Q: What does r2SCAN meta-GGA give for the Hf-Co compound HfCo5 (F-43m, cubic)?
A: The bulk modulus is 183 GPa.

Task: estimate the DFT-LDA result for TiNi2Zn (P4/mmm).
Answer: lowest optical phonon at the zone centre (negative if imaginary) 171.0 cm⁻¹